Zr$_{6}$AlSiC$_{4}$ [P$\bar{6}$m2], neutral Zr-site vacancy (site 1 of 3), 36-atom supercell | PBEsol | mean outward NN displacement Δr around the defect 0.128 Å | largest atomic shift in the host crystal 0.354 Å
InAl$_{6}$P$_{5}$As$_{2}$ [Imm2], neutral Al-site vacancy (site 2 of 6), 28-atom supercell | PBEsol | mean outward NN displacement Δr around the defect -0.122 Å | largest atomic shift in the host crystal 0.186 Å